Ag on Mo's site in amorphous Mo2C, mean over sites
functional: RPBE on r²SCAN geometries
remark: not checked against measurements; a learned potential made the glass; sites were chosen for an easy hop of the host's atom
E_b(solute–V_Mo), neighbouring pair, positive for attraction: 0.42 eV